Simulation summary

compound  system  method  remark  bond distance R(N–H) [Å]  bond distance R(N–Si) [Å]  surface–adsorbate N–Si bond length [Å]  H···N distance as donor D in D–H···N [Å]
β-Si3N4(0001) slab terminated by 6.0 NH2 and 6.0 NH per square nanometer of surface  surface N atom (bonded to H and Si, and to Si of the adsorbate; donating an H bond to N; level with the adsorbate-free surface's top heavy atom) beside the adsorbed product of the step N-H* + SiH2(NEt2)2 → N-SiH2(NEt2)* + HNEt2, adsorbed at a surface density of 0.67 × 10¹⁴ per cm²  r²SCAN+rVV10  the product may have lower forms  1.02  1.73  1.70  2.03